First-principles data

Mn5Ga2B2 (manganese gallium boride) [Cmce, no. 64] was studied in DFT (r2SCAN), where its magnetic moment per atom equals 0.00 μB/atom.
Within r2SCAN+U, B2 Fe1 In1 O6 [R-3, no. 148] is found to have a ρ of 4.91 g/cm^3 and a decomposition energy (negative if stable) of 3 meV per atom.
Within DFT (r2SCAN), Nb2FeB2 (niobium iron boride) [P4/mbm, no. 127] is found to have a r2SCAN saturation magnetization μ_0M_s of 0.00 T.
HfCoAs (hafnium cobalt arsenide) [Pnma, no. 62] was studied in the RPA on formation and cohesion (on r2SCAN's orbitals), where its atomisation energy per atom within the random phase approximation (RPA) equals 5.28 eV/atom.